According to r²SCAN, a self-trapped hole in CaTe2O5 in P21/c has an E_trap of 0.78 eV, a level energy relative to the VBM (E − E_VBM) of 1.91 eV, a distortion energy E_dist of 1.13 eV and a migration barrier of 0.78 eV.
According to r2SCAN with HSE06 band edges, substitutional nitrogen on the oxygen site (N_{O}) in YBiO₃ (yttrium bismuth oxide) in R3c, rhombohedral (at the defect's most favorable μ limit) (remark: further charges may be stable) has a defect formation energy of the +3 charge state for EF at the valence band edge of 0.25 eV, a defect formation energy of the +2 charge state for EF at the valence band edge of 1.45 eV, a defect formation energy of the +1 charge state for EF at the valence band edge of 2.43 eV, a defect formation energy of the 0 charge state for EF at the valence band edge of 3.70 eV and a defect formation energy of the -1 charge state for EF at the valence band edge of 5.00 eV.
At the r2SCAN with HSE06 band edges level, O on F's site in AgBiF4 in P4/mmm (remark: further charges may be stable) shows a ZPL of the conduction-band-to-defect transition (initial charge state 0) of 2.11 eV, a structural relaxation energy after a defect of charge 0 captures an electron of 1.28 eV, an average phonon energy ⟨ħω⟩ for electron trapping at a defect of charge 0 of 42 meV, a lower bound on the electron–phonon coupling strength (Huang–Rhys S) for electron capture at defect charge 0 of 30.2, a classical barrier for electron capture by multiphonon emission at a center of charge 0 of 0.14 eV and a luminescence peak if a centre of charge 0 captures an electron radiatively of 0.83 eV.
According to r2SCAN+rVV10 with HSE06 band edges, substitutional iron on the scandium site (Fe_{Sc}) in scandium(III) telluride in Fddd, orthorhombic (Wyckoff position 16g (0.12, 0.12, 0.04)) has a ZPL of the conduction-band-to-defect transition (initial charge state 0) of 0.43 eV, a structural relaxation energy after a defect of charge 0 captures an electron of 0.19 eV, an average phonon energy ⟨ħω⟩ for electron trapping at a defect of charge 0 of 20 meV, a lower bound on the electron–phonon coupling strength (Huang–Rhys S) for electron capture at defect charge 0 of 9.5, a classical barrier for electron capture by multiphonon emission at a center of charge 0 of 0.08 eV and a luminescence peak if a centre of charge 0 captures an electron radiatively of 0.24 eV.
According to r2SCAN with HSE06 band edges, a gallium monovacancy (V_{Ga}) in GaAl₃O₆ (gallium aluminum oxide) in R3̄, rhombohedral (remark: further charges may be stable) has a transition level ε(2-/3-) measured from the VBM of 3.20 eV and a transition level ε(2-/3-) measured down from the CBM of 3.68 eV.
According to r2SCAN with HSE06 band edges, a sulfur monovacancy (V_{S}) in CdCu₂SiSe₂S₂ in C2, monoclinic (at the defect's most favorable μ limit) has a formation energy with the Fermi level at midgap of 1.72 eV.
According to r2SCAN with HSE06 band edges, substitutional aluminum on the silicon site (Al_{Si}) in HP2-silicon disulfide (Wyckoff position 4e at (0.37, 0.13, 0.0)) (remark: further charges may be stable) has a PL FWHM (300 K, electron capture, initial charge 0) of 0.39 eV.
According to DD-RSH-CAM, a nitrogen monovacancy (V_{N}) in La₂GaN₃ (lanthanum gallium nitride) in C2/c, monoclinic (Wyckoff position 4e at (0, 0.6, 0.25)) (remark: further charges may be stable) has a transition level ε(3+/+) measured from the VBM of 1.05 eV, a transition level ε(3+/+) measured down from the CBM of 1.66 eV, a transition level ε(+/0) measured from the VBM of 2.42 eV and a transition level ε(+/0) measured down from the CBM of 0.30 eV.